{"compound": "vacancy-ordered double perovskite K2PdCl6", "space_group": "Fm-3m, #225", "method": "r2SCAN, averaged at 300 K", "mean hole effective mass m_h* [m_0]": 1.907}
{"compound": "AlGeTe3", "space_group": "P-31m, #162", "method": "r2SCAN+D4, averaged at 300 K", "mean hole effective mass m_h* [m_0]": 0.54}
{"compound": "MnBr3", "space_group": "R3, #146", "method": "r2SCAN+rVV10, averaged at 300 K", "mean hole effective mass m_h* [m_0]": 7.86}
{"compound": "Cu2Hg2AsI3", "space_group": "P-4m2, #115", "method": "a calculation of effective masses (r2SCAN on HSE06's structure, without spin-orbit coupling)", "mean hole effective mass m_h* [m_0]": 1.18, "m*_DOS,e [m_0]": 0.05, "m*_e along the lightest axis [m_0]": 0.06, "maximum directional electron effective mass [m_0]": 0.07, "interband spacing to the next-higher band at the electron band edge [eV]": 2.26, "density of states effective mass of holes m_dh [m_0]": 1.68}
{"compound": "Li8SnO6", "space_group": "R-3, #148", "method": "r2SCAN, averaged at 300 K", "mean hole effective mass m_h* [m_0]": 3.05}
{"compound": "Li4AgCl5", "space_group": "I4/mmm, #139", "method": "r2SCAN+rVV10, averaged at 300 K", "mean hole effective mass m_h* [m_0]": 0.59}
{"compound": "wurtzite ZnTe", "space_group": "P63mc", "method": "r2SCAN, averaged at 300 K", "mean hole effective mass m_h* [m_0]": 0.77, "experiment": "ZnTe (zincblende, F-43m): hole mass 0.6 m_e"}
{"compound": "RbHg2PBr2", "space_group": "P-4m2, #115", "method": "r2SCAN+rVV10, averaged at 300 K", "mean hole effective mass m_h* [m_0]": 0.45}
{"compound": "Ag2ZnI4", "space_group": "Pmn2_1, #31", "method": "r2SCAN+rVV10, averaged at 300 K", "mean hole effective mass m_h* [m_0]": 1.32}
{"compound": "Zn2GaSbO6", "space_group": "R3, #146", "method": "r2SCAN, averaged at 300 K", "mean hole effective mass m_h* [m_0]": 3.46}
{"compound": "NaSbSe2", "space_group": "Fd-3m", "method": "r2SCAN, averaged at 300 K", "mean hole effective mass m_h* [m_0]": 1.17}
{"compound": "CaGeI4", "space_group": "Pmma, #51", "method": "r2SCAN, averaged at 300 K", "mean hole effective mass m_h* [m_0]": 0.51}
{"compound": "B1 BaO", "method": "r2SCAN, averaged at 300 K", "mean hole effective mass m_h* [m_0]": 1.035}
{"compound": "InGaS3", "space_group": "Ama2, #40", "method": "a calculation of effective masses (r2SCAN on HSE06+D3's structure, without spin-orbit coupling)", "mean hole effective mass m_h* [m_0]": 0.92, "m*_DOS,e [m_0]": 0.35, "m*_e along the lightest axis [m_0]": 0.33, "maximum directional electron effective mass [m_0]": 0.49, "interband spacing to the next-higher band at the electron band edge [eV]": 0.64, "density of states effective mass of holes m_dh [m_0]": 1.73}
{"compound": "Mn2SeS", "space_group": "R-3m, #166", "method": "r2SCAN, averaged at 300 K", "mean hole effective mass m_h* [m_0]": 0.40}
{"compound": "SiI2", "space_group": "P-3m1, #164", "method": "r2SCAN+D4, averaged at 300 K", "mean hole effective mass m_h* [m_0]": 1.00}